First-principles data

* clean cubic TaN(100) in a distorted geometry, C atom (bonded to F and 2 C, and to Ta of the surface) of intact adsorbed hexafluorobutadiene, coverage 0.65 per nm²: r2SCAN+rVV10 (remark: the thin slab distorts; the surface is metastable, as it has a lower form; at best metastable, as a reacted form is lower) interatomic distance between bonded C and F atoms 1.35 Å, minimum C–C bond length 1.37 Å, longest C-C bond distance 1.53 Å, adsorbate–surface C–Ta bond length 2.78 Å, height h above the top non-H atom of the adsorbate-free slab 1.9 Å
* clean AlN(10-10) surface, C atom (bonded to F and 2 C, and to Al of the surface) of intact adsorbed hexafluorobutadiene, coverage 1.08 per nm²: r2SCAN+rVV10 (remark: at best metastable, as a reacted form is lower) interatomic distance between bonded C and F atoms 1.41 Å, minimum C–C bond length 1.46 Å, longest C-C bond distance 1.57 Å, adsorbate–surface C–Al bond length 2.07 Å, height h above the top non-H atom of the adsorbate-free slab 2.0 Å